First-principles data

crystal, space group, case, theory, remark, result
wurtzite GaN, P63mc, "Sc on Ga's site next to interstitial N, net spin 2 μB at charge +1 and 1 μB at charge 0", DD-r2SCAN, such values missed their lab check, "reorganization energy in charge state +1, from the optimized geometry of charge state 0 1.01 eV; S (q = +1, from the q = 0 geometry) 35; energy of the effective phonon mode at charge +1, 1D configuration coordinate for the +1/0 transition 26 meV; reorganization energy in charge state 0, from the optimized geometry of charge state +1 1.30 eV; S (q = 0, from the q = +1 geometry) 27; energy of the effective phonon mode at charge 0, 1D configuration coordinate for the +1/0 transition 45 meV"
zinc-blende SiGe, -, "vacancy–Sb complex (V(Si)–Sb(Si)), an ordered alloy, net spin 1 μB at charge 0 and 2 μB at charge -1", r2SCAN, the same atoms are lower as another defect; the spin is unsure; such values missed their lab check, "reorganization energy in charge state 0, from the optimized geometry of charge state -1 0.03 eV; S (q = 0, from the q = -1 geometry) 2.6; energy of the effective phonon mode at charge 0, 1D configuration coordinate for the 0/-1 transition 11 meV; reorganization energy in charge state -1, from the optimized geometry of charge state 0 0.07 eV; S (q = -1, from the q = 0 geometry) 5.7; energy of the effective phonon mode at charge -1, 1D configuration coordinate for the 0/-1 transition 12 meV"
α-Al2O3, R-3c, "interstitial Fe, net spin 1 μB at charge -1 and 2 μB at charge -2", r2SCAN, one charge is never the lowest (negative U); the spin is unsure; a lower electronic state was found; such values missed their lab check, "reorganization energy in charge state -1, from the optimized geometry of charge state -2 1.84 eV"
Si, -, "Co–Zn complex (Co(i)–Zn(Si)), net spin 1 μB at charge 0 and 2 μB at charge -1", HISS, the spin is unsure; such values missed their lab check, "reorganization energy in charge state 0, from the optimized geometry of charge state -1 0.15 eV; S (q = 0, from the q = -1 geometry) 7.4; energy of the effective phonon mode at charge 0, 1D configuration coordinate for the 0/-1 transition 20 meV; reorganization energy in charge state -1, from the optimized geometry of charge state 0 0.18 eV; S (q = -1, from the q = 0 geometry) 7.2; energy of the effective phonon mode at charge -1, 1D configuration coordinate for the 0/-1 transition 25 meV"
c-In2O3, -, "vacancy–Zn complex (V(In)–Zn(In)), on the In site with 6 O neighbours at a mean 2.18 Å and the In site with 6 O neighbours at a mean 2.19 Å, net spin 2 μB at charge 0 and 1 μB at charge -1", DD-r2SCAN, such values missed their lab check, "reorganization energy in charge state 0, from the optimized geometry of charge state -1 1.49 eV; S (q = 0, from the q = -1 geometry) 54; energy of the effective phonon mode at charge 0, 1D configuration coordinate for the 0/-1 transition 25 meV; energy of the effective phonon mode at charge -1, 1D configuration coordinate for the 0/-1 transition 30 meV"
beta-Ga2O3, -, "substitutional Au on the Ga site, on the Ga site with 6 O neighbours at a mean 2.00 Å, net spin 1 μB at charge +1 and 0 μB at charge 0", HISS, such values missed their lab check, "reorganization energy in charge state +1, from the optimized geometry of charge state 0 1.21 eV; S (q = +1, from the q = 0 geometry) 26; energy of the effective phonon mode at charge +1, 1D configuration coordinate for the +1/0 transition 40 meV; reorganization energy in charge state 0, from the optimized geometry of charge state +1 1.36 eV; S (q = 0, from the q = +1 geometry) 34; energy of the effective phonon mode at charge 0, 1D configuration coordinate for the +1/0 transition 36 meV"
m-HfO2, -, "H–vacancy complex (H(i)–V(O)), on the O site with 3 Hf neighbours at a mean 2.08 Å, net spin 1 μB at charge +2 and 0 μB at charge +1, in a metastable form at charge +1", HSE06, one charge is never the lowest (negative U); the pair isn't bound at some charges; such values missed their lab check, "reorganization energy in charge state +2, from the optimized geometry of charge state +1 1.08 eV; S (q = +2, from the q = +1 geometry) 36; energy of the effective phonon mode at charge +2, 1D configuration coordinate for the +2/+1 transition 25 meV; reorganization energy in charge state +1, from the optimized geometry of charge state +2 1.00 eV; S (q = +1, from the q = +2 geometry) 34; energy of the effective phonon mode at charge +1, 1D configuration coordinate for the +2/+1 transition 23 meV"
rutile TiO2, P42/mnm, "vacancy of O, net spin 0 μB at charge +2 and 1 μB at charge +1", HISS, depends on the cell's size; from an extrapolated curve; such values missed their lab check, "reorganization energy in charge state +1, from the optimized geometry of charge state +2 1.11 eV; S (q = +1, from the q = +2 geometry) 21"
AlN, -, "vacancy–C complex (V(Al)–C(N)), net spin 1 μB at charge +1 and 0 μB at charge 0, in a metastable form at charge +1", HSE06, it has rearranged away from the named sites; one charge is never the lowest (negative U); the same atoms are lower as another defect; such values missed their lab check, "reorganization energy in charge state +1, from the optimized geometry of charge state 0 0.80 eV; S (q = +1, from the q = 0 geometry) 16; energy of the effective phonon mode at charge +1, 1D configuration coordinate for the +1/0 transition 43 meV; reorganization energy in charge state 0, from the optimized geometry of charge state +1 0.99 eV; S (q = 0, from the q = +1 geometry) 18; energy of the effective phonon mode at charge 0, 1D configuration coordinate for the +1/0 transition 49 meV"
GaP, -, "substitutional Sn on the P site, net spin 2 μB at charge +1 and 1 μB at charge 0", HISS, the spin is unsure; such values missed their lab check, "reorganization energy in charge state +1, from the optimized geometry of charge state 0 0.23 eV; S (q = +1, from the q = 0 geometry) 11; energy of the effective phonon mode at charge +1, 1D configuration coordinate for the +1/0 transition 19 meV; reorganization energy in charge state 0, from the optimized geometry of charge state +1 0.29 eV; S (q = 0, from the q = +1 geometry) 12; energy of the effective phonon mode at charge 0, 1D configuration coordinate for the +1/0 transition 24 meV"
wurtzite ZnO, P63mc, "Ir on Zn's site, net spin 2 μB at charge +1 and 3 μB at charge 0", HISS, a lower electronic state was found; such values missed their lab check, "reorganization energy in charge state +1, from the optimized geometry of charge state 0 1.68 eV"
alpha-quartz SiO2, -, "H–vacancy complex (H(i)–V(Si)), net spin 1 μB at charge 0 and 0 μB at charge -1, in a metastable form at charge 0 and -1", r2SCAN, such values missed their lab check, "reorganization energy in charge state 0, from the optimized geometry of charge state -1 1.19 eV; S (q = 0, from the q = -1 geometry) 32; energy of the effective phonon mode at charge 0, 1D configuration coordinate for the 0/-1 transition 30 meV; reorganization energy in charge state -1, from the optimized geometry of charge state 0 1.42 eV; S (q = -1, from the q = 0 geometry) 36; energy of the effective phonon mode at charge -1, 1D configuration coordinate for the 0/-1 transition 33 meV"
β-Si3N4, P63/m, "Ti on Si's site next to a vacancy of N, on the N site with 3 Si neighbours at a mean 1.73 Å, net spin 0 μB at charge +1 and 1 μB at charge 0", DD-r2SCAN, such values missed their lab check, "reorganization energy in charge state +1, from the optimized geometry of charge state 0 0.82 eV; S (q = +1, from the q = 0 geometry) 14; energy of the effective phonon mode at charge +1, 1D configuration coordinate for the +1/0 transition 50 meV; reorganization energy in charge state 0, from the optimized geometry of charge state +1 0.82 eV; S (q = 0, from the q = +1 geometry) 14; energy of the effective phonon mode at charge 0, 1D configuration coordinate for the +1/0 transition 51 meV"
cubic BAs, F-43m, "Sc on B's site, net spin 1 μB at charge +1 and 0 μB at charge 0", HISS, it has rearranged away from the named sites; such values missed their lab check, "reorganization energy in charge state 0, from the optimized geometry of charge state +1 0.45 eV"
4H-SiC, P63mc, "vacancy–Ge complex (V(C)–Ge(Si)), on the hexagonal site of Si and the quasi-cubic site of C, net spin 0 μB at charge +2 and 1 μB at charge +1", HSE06, such values missed their lab check, "reorganization energy in charge state +2, from the optimized geometry of charge state +1 0.61 eV; S (q = +2, from the q = +1 geometry) 15; energy of the effective phonon mode at charge +2, 1D configuration coordinate for the +2/+1 transition 36 meV; reorganization energy in charge state +1, from the optimized geometry of charge state +2 0.51 eV; S (q = +1, from the q = +2 geometry) 13; energy of the effective phonon mode at charge +1, 1D configuration coordinate for the +2/+1 transition 35 meV"